Simulation summary

With HSE06, we obtain for the (100) surface plane of tantalum tin selenide Ta2SnSe4 [#44] (thickness t = 5.1 Å) (remark: doubtful: it includes the strain energy of another functional's geometry) an E_surf of 0.77 J/m².
With LDA, we obtain for Ag2In4BiSbTe4 [#21] a V/N of 33.4 Å³/atom.
With PBEsol, we obtain for the barium cobalt platinum oxide Ba2CoPtO6 [#225] (remark: not the ground state) a N(E) within ~0.4 eV of EF of 0.621 states/eV per atom, a spin polarization near the Fermi level of -66.35 % and a largest local magnetic moment (spin contribution) of 2.770 μ_B.
With PBEsol, we obtain for a (110) surface slab of Sc-Pt-In compound ScPt2In (thickness ~7 Å, Cd replacing the outermost In atoms) (remark: doubtful) a vacuum work function of 4.54 eV.
With PBEsol, we obtain for CoIn2 [I4/mcm] a theoretical energy band gap of 0.00 eV.
With r2SCAN, we obtain for the (100) surface of CaRhSb2 [P4/nmm] (4.3 Å film) an E_surf of 0.68 J/m².
With r2SCAN, we obtain for the Co_{Cu} defect (site 2 of 2) in yttrium copper telluride Y2Cu2Te [#187] (substitution level 1/12) a lattice parameter along the a axis of 4.116 Å, a c-axis lattice parameter of 7.861 Å, a ⟨d⟩ from the doped site to its 3 NNs of 2.367 Å and a change in cell volume per atom of -0.433 %.
Calculations on Ag substituting for Pd (12-fold site) in Pd5InGe [P4/mmm] (1 in 20) with r2SCAN+SOC yield a N(E) within ~0.4 eV of EF of 0.276 states/eV per atom.
With PBEsol, we obtain for the Rh-Co-Pt compound RhCo3Pt [#160] a c13 of 136.2 GPa, a c33 of 432.0 GPa, a c44 of 95.78 GPa, a largest local magnetic moment (spin contribution) of 1.821 μ_B, a polycrystalline Poisson's ratio ν (Hill average) of 0.290 and a longitudinal sound velocity vl (polycrystalline) of 5.641 km/s.
Calculations on the V-Pt compound VPt [#123] with r2SCAN+D3(BJ)-ATM yield a N(E) within ~0.2 eV of EF of 0.609 states/eV per atom and a Fermi-surface average of vF of 5.017 10⁵ m/s.
Calculations on the N_{i}^0 defect in thorium telluride Th7Te12 [#174] (periodic cell with 38 atoms) with HSE06 yield a N(E) within ~0.4 eV of EF of 0.190 states/eV per atom.
With r2SCAN+rVV10, we obtain for the (100) surface plane of copper manganese bismuth selenide CuMnBiSe3 [#11] (thickness t = 15.1 Å) (remark: not the ground state) an ionisation energy of 4.44 eV.
Calculations on the Hf-Ti-Os-Ru compound Hf8Ti4Os3Ru [#139] with r2SCAN yield a formation energy from the elements of -0.36 eV per atom.
Calculations on the indium gallium aluminum arsenide InGa3Al2As6 [#5] with HSE06 yield a lattice parameter along the a axis of 12.84 Å, a unit-cell edge length b of 5.749 Å, a c-axis lattice parameter of 8.142 Å, a calculated density of 4.817 g/cm³, a mean nearest-neighbour (NN) spacing of 2.472 Å and a conventional unit cell angle β of 108.3 deg.
Calculations on the As_{N} defect (site 1 of 6) in Ta3Nb4CN6 [#156] (As doping level: 4.17%) with r2SCAN yield a N(E) within ~0.4 eV of EF of 0.259 states/eV per atom.
With PET-MAD-S 1.6 (machine-learned potential), we obtain for the Zr-V-Ir compound ZrV5Ir2 [#115] a c44 of 84.93 GPa, a highest Γ-point phonon frequency of the simulation cell of 344.2 1/cm, a polycrystalline Poisson's ratio ν (Hill average) of 0.297, a longitudinal sound velocity vl (polycrystalline) of 5.451 km/s, a transverse acoustic velocity vT in polycrystalline form of 2.931 km/s and a Debye characteristic temperature from elastic data of 398.3 K.
With r2SCAN+rVV10, we obtain for Nb substituting for Sn in rock-salt SnTe [Fm-3m] (1 in 16) a total spin magnetic moment of the cell of 3 μ_B and a largest local magnetic moment (spin contribution) of 2.240 μ_B.
Calculations on the (001) surface plane of Pd-Ni compound Pd2Ni [#71] (thickness t = 12.2 Å) with HSE06 (remark: doubtful: it includes the strain energy of another functional's geometry) yield an E_surf of 1.10 J/m².
With AM05, we obtain for the Cu_{i}^0 defect in nickel molybdenum fluoride NiMoF6 [#148] (periodic cell with 32 atoms) a total spin magnetic moment of the cell of 1.001 μ_B and a largest local magnetic moment (spin contribution) of 1.791 μ_B.
Calculations on the zirconium nickel germanide ZrNi2Ge3 [#139] with r2SCAN yield a N(E) within ~0.4 eV of EF of 0.386 states/eV per atom.
Calculations on a freestanding sheet of manganese nickel oxide Mn2NiO8 [#147] (2 layers thick) with HSE06 yield a largest local magnetic moment (spin contribution) of 1.634 μ_B.
With r2SCAN, we obtain for Pb8Sn2Se3S3Te4 [Amm2] a calculated density of 7.391 g/cm³, a mean nearest-neighbour (NN) spacing of 2.961 Å, a lattice parameter along the a axis of 6.273 Å, a unit-cell edge length b of 6.273 Å, a c-axis lattice parameter of 31.27 Å and an average distance between Se and its 6 nearest neighbours of 3.105 Å.
With WC, we obtain for the (100) surface plane of Co-Pd-Ni compound Co3PdNi3 [#107] (thickness t = 3.8 Å) a N(E) within ~0.2 eV of EF of 1.375 states/eV per atom, a spin polarization near the Fermi level of -76.70 % and a largest local magnetic moment (spin contribution) of 2.000 μ_B.
Calculations on As substituting for N (site 3 of 4) in InGaN2 [Pc] (1 in 16) with TM yield a theoretical E_LUMO − E_HOMO of 0.079 eV.
Calculations on the V_{Zn}^0 defect (next to 4 Sc and 4 Zr) in Sc-Zr-Zn compound ScZr2Zn3 [#123] (periodic cell with 24 atoms) with r2SCAN+rVV10 yield a N(E) within ~0.4 eV of EF of 0.771 states/eV per atom.
With HSE06, we obtain for the (10-10) surface plane of sodium iridium sulfide NaIrS2 [#164] (thickness t = 9.4 Å) a mean nearest-neighbour (NN) spacing of 2.447 Å, a slab thickness between the outermost nuclei of 8.152 Å and a minimum distance between any two atoms of 2.262 Å.
Calculations on the Cd_{In} defect in Ti-Ir-In compound Ti3Ir4In [#123] (substitution level 1/4) with MS1 (remark: doubtful: it includes the strain energy of another functional's geometry) yield an energy of substitution of 0.54 eV.
Calculations on Ti8Ta2Rh [P-1] with r2SCAN+rVV10 yield a N(E) within ~0.4 eV of EF of 1.211 states/eV per atom.
Calculations on the (100) surface plane of ordered Cd0.8Hg0.2Se [#119] (thickness t = 8.6 Å) with HSE06 yield a mean nearest-neighbour (NN) spacing of 2.603 Å, a slab thickness between the outermost nuclei of 6.963 Å and a minimum distance between any two atoms of 2.591 Å.
Calculations on the F_{i}^0 defect in CsClF6 [#148] (periodic cell with 24 atoms) with HSE06 yield a largest displacement of a host atom of 1.119 Å.
With r2SCAN+rVV10, we obtain for manganese-site vanadium in Mn-Ni-Cu compound MnNiCu2 [#139] (substitution level 1/9) a N(E) within ~0.4 eV of EF of 0.454 states/eV per atom, a spin polarization near the Fermi level of 0.64 %, a total spin magnetic moment of the cell of 35.39 μ_B and a largest local magnetic moment (spin contribution) of 3.813 μ_B.
With r2SCAN+D3(BJ), we obtain for the O_{i}^0 defect in barium copper tungsten oxide Ba2CuWO6 [#139] (periodic cell with 30 atoms) a total spin magnetic moment of the cell of 3 μ_B and a largest local magnetic moment (spin contribution) of 0.795 μ_B.